Within r²SCAN, vacancy-assisted Os migration in Si1 Ti1 (space group Pnma, orthorhombic) (replacing titanium, paired with a titanium vacancy, with b < c < a) is found to have a QTAIM (Bader) net atomic charge of Os at the saddle point of -0.97 e, a magnetic moment of Os at the transition state of 0 μB, a relaxation volume ΔV_rel at the transition state of -0.4 Å³, a closest Os-Si contact in the saddle-point configuration of 2.50 Å and a closest Os-Ti contact in the saddle-point configuration of 3.19 Å.